Relaxed structures from a DFT study of a Si vacancy near the interface of HfO2/SiO2 on Si(110)

They can include metastable forms and reference structures, such as a clean host or a free molecule. Learned potentials proposed many of the starting structures, and made any amorphous part.

A periodic cell (H8Hf68O260Si243, charge -1, net moment 1 μB), relaxed in HSE06:
579
Lattice="10.8885 11.549 0 -10.8885 11.549 0 -0.6497 0.8591 35.8661" pbc="T T T"
Si 2.387 5.884 0.202
Si 2.39 17.423 0.203
Si -2.879 6.033 0.285
Si 1.16 7.941 0.338
Si -4.189 8.009 0.283
Si 6.714 8.003 0.294
Si -8.357 9.885 0.268
Si 2.538 9.888 0.264
Si -2.873 17.572 0.321
Si 1.164 19.477 0.343
Si -2.997 10.071 0.367
Si 7.906 10.066 0.368
Si -4.132 15.538 0.388
Si 6.761 15.539 0.37
Si 6.502 11.958 0.549
Si -2.786 13.626 0.55
Si 8.108 13.627 0.545
Si -8.308 13.717 0.507
Si 2.587 13.709 0.492
Si 1.101 3.971 0.573
Si -9.659 11.802 0.584
Si 1.228 11.802 0.579
Si -4.397 11.962 0.557
Si 1.103 15.511 0.574
Si 3.919 5.995 2.102
Si 3.921 17.538 2.103
Si -5.605 7.946 2.195
Si 5.302 7.936 2.209
Si -7.02 9.833 2.244
Si 3.888 9.83 2.235
Si -1.558 6.018 2.265
Si -0.184 7.962 2.299
Si -1.583 9.9 2.301
Si -5.55 15.646 2.303
Si 5.349 15.644 2.288
Si -1.559 17.552 2.312
Si -0.171 19.489 2.312
Si -1.561 21.428 2.298
Si -1.45 2.127 2.45
Si -5.726 11.79 2.429
Si 5.182 11.783 2.422
Si -6.973 13.76 2.422
Si 3.931 13.754 2.395
Si -0.122 0.196 2.479
Si -0.207 4.093 2.473
Si -0.128 11.754 2.471
Si -1.463 13.677 2.454
Si -0.199 15.63 2.481
Si 2.579 6.023 4.126
Si 2.597 17.561 4.14
Si -2.914 6.048 4.17
Si -4.295 7.941 4.164
Si 1.187 7.936 4.213
Si 6.606 7.919 4.192
Si -8.322 9.82 4.231
Si 2.576 9.833 4.211
Si 7.989 9.834 4.237
Si -2.932 9.866 4.24
Si 6.661 15.652 4.234
Si -2.897 17.569 4.242
Si 1.19 19.464 4.234
Si 1.197 4.129 4.329
Si -9.649 11.759 4.339
Si -4.305 11.793 4.297
Si 1.25 11.769 4.319
Si 6.647 11.769 4.258
Si -8.37 13.744 4.309
Si -2.927 13.703 4.287
Si 2.55 13.738 4.289
Si 7.989 13.7 4.29
Si -4.257 15.649 4.262
Si 1.21 15.665 4.333
Si -1.557 6.04 6.065
Si 3.876 6.005 6.118
Si -5.589 7.913 6.125
Si -0.156 7.935 6.142
Si 5.26 7.911 6.124
Si -1.538 9.85 6.147
Si 3.962 9.864 6.13
Si 3.933 17.55 6.115
Si -0.174 0.226 6.193
Si -1.527 2.166 6.22
Si -0.212 4.133 6.21
Si -6.953 9.838 6.164
Si -5.692 11.829 6.21
Si -0.172 11.778 6.168
Si 5.318 11.792 6.178
Si -1.532 13.709 6.197
Si 3.956 13.718 6.169
Si -5.647 15.639 6.167
Si -0.168 15.644 6.241
Si 5.318 15.638 6.16
Si -1.535 17.561 6.163
Si -0.152 19.467 6.171
Si -1.532 21.385 6.168
Si -7.092 13.781 6.274
Si -2.796 5.972 8.036
Si -4.217 7.874 8.038
Si 1.255 7.994 8.032
Si 2.606 9.891 8.05
Si 1.236 11.793 8.027
Si 2.503 6.007 8.073
Si 6.596 7.9 8.05
Si -2.92 9.835 8.065
Si 7.969 9.819 8.084
Si -8.309 9.867 8.093
Si -9.692 11.794 8.082
Si -4.28 11.777 8.082
Si 6.689 11.804 8.095
Si -2.903 13.698 8.121
Si 2.589 13.721 8.079
Si -4.277 15.615 8.081
Si 6.707 15.607 8.07
Si -2.914 17.542 8.061
Si 2.592 17.546 8.08
Si 1.232 19.483 8.078
Si 8.114 13.716 8.228
Si -8.553 13.869 8.21
Si 1.218 15.632 8.154
Si 0.827 4.34 8.313
Si -1.046 5.736 9.645
Si -0.113 7.893 9.916
Si -0.179 11.727 9.863
Si 10.659 11.743 9.903
Si -1.478 17.541 9.917
Si 3.849 5.928 10.037
Si -5.581 7.874 9.954
Si 5.212 7.872 9.959
Si -6.95 9.81 10.039
Si -1.518 9.803 9.953
Si 3.919 9.841 10.02
Si -5.664 11.782 9.978
Si 5.287 11.758 9.976
Si -7.076 13.714 10.049
Si -1.483 13.667 10.019
Si 3.925 13.7 10.015
Si -5.63 15.583 10.009
Si 5.355 15.583 9.998
Si 3.953 17.482 10.029
Si -0.139 19.461 9.98
Si -1.539 21.357 9.989
Si -1.258 2.284 10.122
Si -0.159 15.619 10.08
Si -2.503 5.825 11.569
Si -3.996 7.748 11.679
Si 1.146 11.735 11.741
Si 1.247 7.852 11.837
Si 6.674 7.853 11.783
Si -9.756 11.682 11.751
Si -4.237 11.751 11.84
Si 6.694 11.755 11.841
Si 2.405 13.719 11.845
Si 6.946 15.542 11.763
Si -4.066 15.554 11.795
Si -2.826 17.526 11.793
Si -2.84 9.802 11.903
Si 2.52 9.831 11.946
Si 8.013 9.789 11.93
Si 8.162 13.562 11.948
Si -8.605 13.723 11.867
Si 1.26 19.391 11.877
Si 0.803 3.983 12.026
Si 2.423 5.846 11.956
Si -8.34 9.805 11.973
Si -2.8 13.592 11.969
Si 2.577 17.475 11.982
Si 1.055 15.609 12.122
Si -5.559 15.631 13.509
Si 5.464 15.656 13.498
Si -5.363 7.947 13.581
Si -5.758 11.974 13.592
Si 5.176 11.963 13.584
Si -7.106 13.879 13.591
Si 3.907 13.901 13.566
Si -1.547 5.921 13.701
Si -0.075 7.756 13.742
Si 5.339 7.971 13.67
Si -6.708 9.855 13.697
Si 4.092 9.915 13.716
Si -0.123 11.699 13.677
Si -0.153 23.231 13.681
Si 3.992 5.967 13.757
Si -1.382 9.671 13.807
Si -1.615 17.516 13.782
Si 4.142 17.545 13.76
Si -0.087 19.304 13.766
Si -1.417 21.205 13.82
Si -1.676 1.876 14.098
Si -1.668 13.429 14.086
Si -0.441 15.52 14.125
Si -0.406 3.93 14.15
H -2.673 6.183 14.645
O -9.678 11.825 14.653
O 1.229 11.852 14.664
H -5.046 12.254 14.844
O -4.449 8.298 14.9
H 5.874 12.194 14.851
H -2.587 17.72 14.892
O 6.303 8.3 14.967
O -7.602 14.298 15.141
O 3.363 14.354 15.092
O 0.824 7.783 15.157
O -5.28 15.507 15.178
O 5.706 15.513 15.174
O 0.803 19.307 15.182
O 3.468 5.449 15.269
O -2.099 9.348 15.268
O -6.94 9.567 15.323
O 3.837 9.719 15.346
O 3.594 17.044 15.268
O -2.166 20.83 15.254
O -2.635 13.009 15.386
O 8.247 12.984 15.397
O 0.238 15.76 15.642
O 0.258 4.172 15.676
Si -6.8 15.569 15.828
Si 4.182 15.595 15.813
Si -3.582 9.214 15.897
Si 7.251 9.19 15.916
O -4.033 10.769 16.081
O 6.848 10.754 16.121
Si -9.616 11.485 16.21
Si 1.246 11.512 16.227
O 0.429 10.127 16.365
O 0.436 21.662 16.382
Si 0.92 8.596 16.535
Si -3.269 12.113 16.601
Si 7.624 12.099 16.617
Si 0.922 20.131 16.552
Si -7.409 9.83 16.823
O -8.141 11.275 16.815
Si 3.432 9.892 16.873
O 2.681 11.329 16.934
O -10.324 12.639 17.031
O 0.496 12.669 17.006
O 2.43 20.175 17.136
Si -0.134 4.453 17.196
O 2.414 8.652 17.157
Si -0.141 16.027 17.175
O -3.694 8.48 17.321
O 7.179 8.458 17.342
O -1.494 16.91 17.347
O -1.489 5.337 17.354
O -6.846 15.471 17.423
O 4.098 15.472 17.407
O -4.346 12.945 17.511
O 6.549 12.938 17.523
O -2.104 11.63 17.625
O 8.796 11.623 17.637
O -0.042 8 17.664
O -0.028 19.547 17.693
O -0.464 3.115 18.038
O 1.046 5.215 18.007
O -0.474 14.693 18.019
O 1.044 16.776 17.988
O -6.365 9.867 18.064
O 4.512 9.895 18.081
Si 0.499 1.89 18.398
Si 0.481 13.462 18.383
O -3.833 5.872 18.635
O -3.833 17.416 18.649
Si -2.244 5.734 18.699
Si -2.244 17.287 18.702
O -8.942 13.843 19.016
O 1.939 13.853 18.985
O -1.903 7.314 19.138
Hf -4.029 7.926 19.146
Si -4.365 13.34 19.09
Si 6.532 13.337 19.098
Si -0.403 7.985 19.213
O -1.901 18.862 19.154
Hf -4.028 19.473 19.171
Si -0.399 19.527 19.239
O -3.58 14.705 19.332
O 7.313 14.705 19.336
Hf 3.666 15.249 19.31
Hf -7.234 15.254 19.332
Hf -1.759 11.121 19.474
Hf 9.136 11.115 19.486
O -0.086 0.983 19.643
Si 1.243 5.523 19.602
Si -6.663 9.466 19.624
Si 4.23 9.474 19.638
O -0.099 12.553 19.63
Si 1.242 17.058 19.59
O -6.109 7.892 19.657
O 4.78 7.9 19.666
O -5.871 13.595 19.738
O 5.022 13.592 19.738
O 2.828 5.557 19.834
O 2.828 17.091 19.811
O -0.509 9.423 19.95
O -3.165 9.61 19.859
O 7.728 9.61 19.875
O 0.581 6.966 19.979
O -3.615 12.153 19.954
O 7.283 12.155 19.967
O 0.58 18.495 19.995
O -0.503 20.965 19.973
O -1.894 4.98 20.089
O -8.148 9.787 20.115
O 2.742 9.789 20.127
O -1.889 16.521 20.085
O 0.572 4.357 20.49
O 0.574 15.886 20.474
O -5.869 16.321 20.498
O 5.019 16.32 20.487
Hf -3.894 4.543 20.714
O -5.65 10.124 20.694
O 5.245 10.129 20.708
Hf -3.893 16.092 20.714
O -4.191 6.712 21.003
O -4.19 18.258 21.012
Hf -9.269 13.001 21.069
Hf 1.615 13.01 21.053
O -7.879 14.487 21.129
O 3.009 14.486 21.106
Hf 4.488 6.632 21.409
Hf 4.493 18.18 21.403
O -1.852 11.275 21.516
O 9.043 11.275 21.529
Hf -3.975 10.75 21.57
Hf 6.92 10.755 21.586
O -7.707 12.017 21.788
O 3.173 12.024 21.784
Hf -0.797 4.662 21.928
Hf -0.792 16.194 21.919
O 3.094 7.96 22.025
O -10.158 11.189 21.989
O 0.723 11.193 21.978
Hf -6.29 13.639 21.967
Hf 4.594 13.642 21.96
O 3.092 19.503 22.013
O -1.347 7.439 22.097
Hf -8.397 9.985 22.127
Hf 2.486 9.991 22.131
O -4.493 14.6 22.057
O 6.39 14.604 22.057
O -1.345 18.995 22.105
Hf -0.9 9.423 22.217
Hf -0.895 20.975 22.233
O -2.82 5.021 22.518
O -2.81 16.567 22.514
O -3.103 9.202 22.576
O -5.225 11.989 22.617
O 5.66 11.997 22.619
O -3.1 20.753 22.594
O -1.438 2.88 22.706
O -1.441 14.417 22.696
O 1.017 2.146 22.822
O 3.397 5.573 22.792
Hf -3.161 7.116 22.8
O 1.015 13.699 22.809
O 3.401 17.118 22.784
Hf -3.156 18.663 22.806
O 0.946 8.775 22.931
O 0.953 20.322 22.936
O 0.516 5.551 22.992
O 0.518 17.09 22.98
O -5.286 7.387 23.096
O 5.605 7.388 23.099
Hf -0.747 12.415 23.224
Hf 10.141 12.421 23.235
Hf 1.783 6.975 23.447
Hf 1.783 18.517 23.439
O -7.129 14.43 23.715
Hf -3.31 14.44 23.747
O 3.756 14.432 23.706
Hf 7.576 14.446 23.747
O -7.102 10.006 23.751
O 3.782 10.013 23.753
O -1.099 10.48 23.879
O -2.65 12.515 23.884
O 8.234 12.521 23.879
O -1.092 22.037 23.895
O -4.915 16.224 24.451
O 5.974 16.224 24.453
Hf -6.879 16.375 24.524
Hf 4.01 16.378 24.52
Hf -6.011 8.478 24.615
Hf 4.875 8.482 24.613
O -4.61 10.111 24.631
O 6.275 10.117 24.632
Hf -5.923 11.662 24.567
Hf 4.962 11.669 24.567
O -2.562 6.713 24.748
Hf -8.978 13.836 24.732
Hf 1.908 13.839 24.723
O -2.559 18.25 24.749
O 3.329 7.107 24.834
O -4.836 13.404 24.796
O 6.053 13.408 24.803
O 3.33 18.65 24.825
O -10.691 12.695 25.008
O 0.198 12.69 24.997
O 3.125 12.322 25.249
O 2.087 4.268 25.264
O -7.759 12.315 25.254
O 2.09 15.818 25.261
O 0.686 6.798 25.362
Hf -2.613 10.532 25.4
Hf 8.271 10.528 25.407
O 0.688 18.342 25.356
O -2.945 3.511 25.647
O -2.946 15.057 25.645
Hf -3.745 5.438 26.011
O -5.03 7.078 25.999
O -1.206 9.193 25.987
Hf -3.748 16.986 26.01
O -5.028 18.628 25.997
O -1.222 20.728 25.987
Hf -1.095 7.32 26.113
Hf -1.094 18.857 26.113
O -1.991 12.013 26.468
O 8.902 12.01 26.467
O -6.389 9.221 26.59
O 4.495 9.22 26.587
O -5.643 11.799 26.632
O 5.233 11.8 26.63
O 3.892 5.404 26.651
Hf -4.456 13.887 26.739
Hf 6.435 13.889 26.743
O 3.893 16.956 26.651
Hf 1.754 5.669 26.797
Hf 1.756 17.22 26.796
O -9.288 13.596 26.884
O 1.596 13.599 26.877
Hf -10.985 12.072 27.05
Hf -0.098 12.072 27.044
O -3.531 9.857 27.074
O 7.352 9.867 27.083
O -6.487 14.108 27.206
O 4.405 14.109 27.209
O -2.306 6.127 27.322
O -2.309 17.672 27.325
O -9.157 10.83 27.375
O 1.73 10.832 27.37
Hf -7.641 12.344 27.408
Hf 3.243 12.349 27.405
O -4.663 15.816 27.407
O 6.229 15.817 27.411
Hf -6.437 7.332 27.459
Hf 4.449 7.331 27.454
O 0.146 4.678 27.575
O 2.435 7.535 27.609
O 0.144 16.229 27.571
O 2.438 19.086 27.605
Hf -5.18 10.202 27.909
Hf 5.696 10.205 27.908
O -0.14 7.425 27.982
O -0.137 18.97 27.982
Hf 1.111 9.039 28.272
Hf 1.111 20.585 28.276
Hf -6.489 15.731 28.43
Hf 4.397 15.734 28.428
O -0.427 1.766 28.477
O 2.46 4.55 28.47
O -0.494 10.467 28.487
O -4.066 13.182 28.511
O 6.832 13.157 28.504
O -0.428 13.314 28.472
O 2.457 16.102 28.469
O -0.494 22.011 28.494
Hf 1.035 3.05 28.703
Hf 1.032 14.601 28.696
O -5.553 8.501 28.935
O 5.327 8.502 28.929
Hf -1.121 5.68 28.982
O -6.605 11.433 29.011
O 4.275 11.434 29.009
Hf -1.124 17.227 28.984
O -5.989 17.611 29.027
O 4.898 17.612 29.031
O -8.262 13.377 29.264
O 2.623 13.382 29.26
O -2.635 4.626 29.727
O -2.849 11.299 29.666
O 8.055 11.292 29.693
O -2.64 16.174 29.732
Si -1.381 10.654 29.841
Si -1.363 22.205 29.859
Si -3.583 12.709 29.965
Si 7.309 12.701 29.966
O 0.192 4.348 30.137
O 1.734 8.961 30.078
O 0.188 15.891 30.136
O 1.739 20.504 30.079
O -1.672 9.182 30.332
O -6.225 14.843 30.336
O 4.667 14.844 30.329
O -1.631 20.738 30.379
O -1.171 6.753 30.643
Hf -5.537 7.228 30.639
Hf 5.354 7.23 30.632
Hf -6.793 12.685 30.588
Hf 4.093 12.689 30.585
O -2.562 13.747 30.632
O 8.322 13.748 30.632
O -1.173 18.298 30.646
O -0.491 11.5 30.881
O -4.868 12.459 30.901
O 6.018 12.455 30.895
O -0.461 23.059 30.883
O -3.676 7.574 31.044
O -3.673 19.14 31.021
Si -2.725 3.749 31.071
Si -2.725 15.296 31.074
Si -2.112 7.92 31.209
Si -2.11 19.465 31.22
O -6.907 8.395 31.385
O 3.981 8.395 31.375
Si 2.39 8.493 31.499
Si 2.39 20.041 31.505
O 0.424 2.332 31.655
Si 0.045 3.913 31.711
O 0.414 13.872 31.652
Si 0.043 15.455 31.71
Si -5.706 15.602 31.729
Si 5.183 15.6 31.724
O 4.827 17.147 31.703
O -6.051 17.151 31.702
O 1.782 7.055 31.924
O -4.109 15.451 31.881
O 6.78 15.459 31.875
O 1.781 18.604 31.93
O -1.508 4.092 32.106
O -7.598 11.788 32.133
O 3.28 11.794 32.126
Si -11.112 12.465 32.147
Si -0.24 12.457 32.141
O -1.508 15.64 32.108
O 1.087 4.68 32.672
O -1.89 8.358 32.748
O 2 9.526 32.663
O 1.09 16.222 32.666
O 1.993 21.079 32.662
O 4.425 14.674 32.839
O -1.919 19.868 32.774
O -6.468 14.689 32.85
O -1.617 12.679 32.952
O 9.284 12.679 32.952
Si 2.271 11.041 33.143
O -10.027 11.803 33.122
O 0.847 11.787 33.109
Si 1.271 6.216 33.196
Si -8.61 11.04 33.15
Si 1.274 17.755 33.197
O -0.2 6.638 33.676
O -0.196 18.174 33.683
Si -1.32 7.706 34.088
Si -1.32 19.232 34.109
O 2.25 6.439 34.487
Si -1.928 12.728 34.531
Si 8.966 12.728 34.529
Si -6.534 14.648 34.481
Si 4.358 14.635 34.47
O 2.254 17.973 34.489
O -8.152 10.946 34.712
O 2.732 10.958 34.704
O -2.498 6.93 34.869
H -5.73 8.848 34.95
O -2.716 11.365 34.93
O 8.184 11.361 34.929
O 8.149 14.068 34.948
O -2.475 18.45 34.919
H 5.169 8.829 34.965
O -0.635 8.851 35.002
O -5.854 13.28 35.032
O 5.04 13.27 35.025
O -2.739 14.069 34.956
O 2.817 14.648 34.953
O -8.072 14.66 34.972
O -5.767 15.995 34.977
O 5.124 15.983 34.965
O -0.633 20.388 35.009
O -0.502 1.288 35.248
O -0.501 12.827 35.239
H -0.49 4.655 35.299
H -0.491 16.195 35.302
